Calculated properties

Crystal, Space group, Case, Functional, Remark, Calculated E_g [eV], observed
LaIrInGa4, P4/mmm, -, GGA-PBEsol, -, 0.00, -
KGaBr6, P1, on the lattice of RbGaBr6, GW (G0W0@r2SCAN), -, 5.10, -
strontium yttrium ruthenate, No. 12, -, HSE, -, 2.13, -
AuBa₂Rh, No. 160, -, GGA-PBEsol, -, 0.00, -
LuScSi, No. 139, "-3% equibiaxial strain in (001), other strain components zero", GGA-PBEsol, -, 0.00, -
C2H6IAs, Pbca, on the lattice of C2H6ISb, DD-PBE0+SOC, -, 5.08, -
Ge4Se3Te, Pm, +1.6% uniaxial strain along [010], optPBE-vdW, -, 0.73, -
In₄NSb₃, No. 156, -, GGA-PBEsol, -, 0.00, -
Ni2Pd4Cu3Al3, P3m1, -, revTPSS, -, 0.00, -
MoNb₂O₈, No. 35, -2.4% strain applied along the [010] axis, GW (G0W0@r2SCAN), -, 2.77, -
BeHgSe₅Zn₃, No. 5, Imm2 atomic arrangement with 40% mixed pairs, r²SCAN, -, 1.27, -
Ag₃Sn, No. 225, -, optB88-vdW, -, 0.00, "Ag3Sn (Pmmn): band gap 0 eV (a metal, no gap)"
Ge2Ga2Te5, P-3m1, -, DFT-LDA, -, 0.00, -
TiPtPb, F-43m, on the lattice of HfPtPb, r²SCAN, -, 0.80, -
BNZr₂, No. 63, -, r²SCAN, -, 0.00, -
Hg₃S₂Se₂Zn, No. 35, -, r²SCAN, doubtful: the gap is so narrow that the bands may be crossed or inverted, 0.11, -
Cd₄MgS₃Se₂, No. 160, -, HSE, -, 1.94, -
Al₄Hf₂Y, No. 139, "+1.6% equibiaxial strain in (001), other strain components zero", BEEF-vdW, -, 0.00, -
rocksalt sodium chloride, -, +2.25% isotropic strain within the (110) plane, HSE06@PBE, -, 6.26, "unstrained NaCl (cubic, Fm-3m): band gap 8.8 eV"
AsBi₂In₄N, No. 156, -, HSE, -, 0.00, -
Cl₆RaSn, No. 148, -, GGA-PBEsol, -, 2.59, -
AuC₂Na, No. 123, -, DD-RSH-CAM, -, 2.85, -
Ba₂CaCu₂O₈Tl₂, No. 139, +0.8% strain applied along the [100] axis, r²SCAN, -, 0.00, -
ordered In₀.₅Al₀.₅As, No. 156, -2% isotropic strain within the (112̄0) plane, HSE, -, 1.51, -